First-principles data

With GGA-PBE, we obtain for the (0 1 0) facet of orthorhombic Fe3Co intermetallic (space group Cmmm, No. 65) (6.0 Å film) a surface energy of 2.37 J/m2. Calculations on the (1 1 0) facet of orthorhombic TiGeSi (space group F222, No. 22) (8.5 Å film) with MACE-MPA-0 (machine-learned potential) yield a surface energy of 1.93 J/m2. With GGA-PBE, we obtain for the (010) surface of In3Al2P4Sb (space group Cm) (6.2 Å film) (remark: doubtful: it includes the strain energy of another functional's geometry) a surface energy of 0.61 J/m2. Calculations on the (010) surface of Ni3Al2Sb2 (space group Cm) (3.9 Å film) with GGA-PBE yield a surface energy of 1.11 J/m2. Calculations on the (11-20) facet of rhombohedral InGaPSb (space group R3m, No. 160) (4.2 Å film) with DFT-LDA (remark: doubtful: it includes the strain energy of another functional's geometry) yield a surface energy of 0.58 J/m2. Calculations on the (11-20) facet of trigonal scandium gallium aluminum nitride ScGaAlN3 (space group P3m1, No. 156) (6.4 Å film) with MACE-MPA-0+D3(BJ) (machine-learned potential) yield a surface energy of 1.82 J/m2. With GGA-PBEsol, we obtain for the (1 1 0) facet of C11b HfPd2 (12.1 Å film) (remark: doubtful: it includes the strain energy of another functional's geometry) a surface energy of 1.67 J/m2. With r²SCAN, we obtain for the (1 0 0) facet of orthorhombic Al5PAs4 (space group Imm2, No. 44) (8.0 Å film) (remark: doubtful: it includes the strain energy of another functional's geometry) a surface energy of 0.88 J/m2. With r2SCAN+rVV10, we obtain for the (0 0 1) facet of MnP-type WP (12.5 Å film) (remark: doubtful: it includes the strain energy of another functional's geometry) a surface energy of 2.65 J/m2. With PET-OMat-S (machine-learned potential), we obtain for the (100) surface of Zn6TeS2Se3 (space group C2) (11.9 Å film) a surface energy of 0.35 J/m2. With PET-OMat-S (machine-learned potential), we obtain for the (1 1 0) facet of chalcopyrite CuGaS2 (5.7 Å film) a surface energy of 0.41 J/m2. With GGA-PBE, we obtain for the (0 1 0) facet of monoclinic cadmium zinc oxide CdZnO2 (space group Cm, No. 8) (3.4 Å film) a surface energy of 0.59 J/m2. Calculations on the (0 0 1) facet of FeB-type TiSi (7.5 Å film) with GGA-PBEsol (remark: doubtful: it includes the strain energy of another functional's geometry) yield a surface energy of 2.70 J/m2. Calculations on the (0 0 1) facet of tetragonal LiAg intermetallic (space group I41/amd, No. 141) (4.5 Å film) with PET-MAD-S 1.6 (machine-learned potential) yield a surface energy of 0.74 J/m2. With GGA-PBE, we obtain for the (1 1 0) facet of chalcopyrite-type ZnSnP2 (5.9 Å film) (remark: doubtful: it includes the strain energy of another functional's geometry) a surface energy of 0.78 J/m2. With GGA-PBE, we obtain for the (111) surface of δ′-LiAl3 (space group Pm-3m) (4.6 Å film) (remark: doubtful: it includes the strain energy of another functional's geometry) a surface energy of 0.72 J/m2.